Computed values

crystal; symmetry; case; method; remark; result
AuVZn2; P4/mmm; (110) surface plane, 7.7 Å thick layer; PBE; -; DOS near EF (about ±0.2 eV) 0.536 states/eV per atom
MoNbW2; C2/m; neutral vacant tungsten site, 32-atom cell, μi = μi(pure element); PBE; doubtful; formation enthalpy 3.93 eV
CdCl2-type NiCl2; R-3m; sheet, 2 layers; LDA; -; ionization energy 6.55 eV
InAlO3; R32; -; PBE; -; "mass density 5.777 g cm⁻³; mean nearest-neighbour distance 1.991 Å; unit-cell parameter a 5.240 Å; cell length c 13.76 Å; mean Al–neighbor distance (6 nearest neighbors) 1.972 Å"
ClNZr; -; iodine atom occupying a chlorine lattice site in a sheet, on 1 of 8 sublattice sites; HSE06@PBE; doubtful; conduction band minimum below the vacuum level 3.98 eV
Ga8S3Se5; Cm; ultrathin sheet, 1 ML; PBE+D3(BJ); doubtful; ionization energy 6.02 eV
S6TaW2; -; ultrathin sheet; PBEsol; doubtful: the cell and its end members may not have kept one structure; mixing energy relative to isostructural WS2 and TaS2 sheets 13.22 meV/atom
S2Se2TeZn5; Imm2; (100) surface plane, 8.0 Å thick layer; r2SCAN; -; surface formation energy 0.40 J m⁻²